{"compound": "H2O* on PhEt-covered Ru(10-15) (1.8 PhEt nm⁻²)", "system": "1.69 nm² cell, PhEt: ethylbenzene", "method": "RPBE//rev-vdW-DF2", "remark": "the same calculation in rev-vdW-DF2 missed its lab check on clean surfaces; the clean surface's cell may differ in width", "adsorption energy penalty vs. the clean surface (positive = weaker binding) [eV]": 0.26}